We ran r2SCAN+SOC on a Cs_Ba center in BiPtBa (P-6m2) (site fraction 1/8) and found that its average DOS within approximately ±0.4 eV of the Fermi level is 0.581 states/eV per atom. We ran DFT-PBEsol on O substituting for F in SrCaF2 (R-3m) (25% O) (remark: doubtful: the average over energy may be far from the value at the Fermi level itself, and can even change the other way) and found that its average DOS within approximately ±0.4 eV of the Fermi level is 0.263 states/eV per atom. When a Cu_Pd center in Ga4Ag2PdBa (R-3m) (site fraction 1/4) is calculated with optB88-vdW, the average DOS within approximately ±0.4 eV of the Fermi level is 0.403 states/eV per atom. We ran TM on FeBaP (P4/nmm) and found that its average DOS within approximately ±0.4 eV of the Fermi level is 0.824 states/eV per atom. We ran v2-sregTM on Hf8B3C5 (I4/mmm) and found that its average DOS within approximately ±0.4 eV of the Fermi level is 0.325 states/eV per atom. When HfZr2Ta3N6 (P3m1) is calculated with DFT-PBEsol, the average DOS within approximately ±0.4 eV of the Fermi level is 0.301 states/eV per atom. When ReMo2NbS8 (Pmm2) is calculated with GFN1-xTB (tight binding) (remark: doubtful: it relaxed to a cell whose proportions differ from the given one's by over 8%), the average DOS within approximately ±0.4 eV of the Fermi level is 0.531 states/eV per atom. We ran r2SCAN+SOC on a Si_In center in In2Pt (Fm-3m) (site fraction 1/16) and found that its average DOS within approximately ±0.4 eV of the Fermi level is 0.400 states/eV per atom.